Computed values

ordered Ba₀.₂₅Sr₀.₇₅AgBi (101) [C2/m] / r²SCAN+rVV10 / work function 3.6 eV
WRe (211) [Fd3̄m] / r²SCAN / surface energy 3.4 J/m²
Y₂NbS₅ [R3̄m] / r²SCAN+rVV10 / calculated band gap 0.0 eV
Cu4VO4 [C2/c] / r²SCAN+U / largest atomic moment 0.91 μB / magnetisation 0.00 T
Ba10Ni5O17 [C2/m] / r²SCAN / centre of the filled O p states -2.54 eV
Sr₅Ni₂Pd₁₁ [R3̄m] / r²SCAN (remark: the magnetic order is undecided) / largest atomic moment 0.80 μB / magnetisation 0.07 T / size of the spin polarisation at Fermi level 41 % / lead of parallel spins over the best other order 0.0 meV per magnetic atom
MnScN2 [I41/amd] / HSE06 / volume 11 Å³ per atom
HfTiMn4 [R3m], double counting: fixed, bands: pbesol, kelvin: 600 / PBEsol+DMFT at 600 K with a fixed double counting / magnetic ions' share of the states at the poorer edge of the gap by DMFT, taken as 0 if there is no gap or a wide band sets it 0.00 %
NiSnTe3 [R-3] / r²SCAN+rVV10 / formation energy -0.1 eV per atom
CoInTeO₅ [P1] / r²SCAN+U+rVV10 / largest atomic moment 2.59 μB / magnetisation 0.00 T / lead of parallel spins over the best other order -13 meV per magnetic atom
SrCeEuYBi₂Au₂O₁₂ [P1] / r²SCAN / bulk modulus 100 GPa
Fe₃O₃(PO₄)·3H₂O [P1] / r²SCAN+U+rVV10 / shear modulus 25 GPa / Young's modulus 65 GPa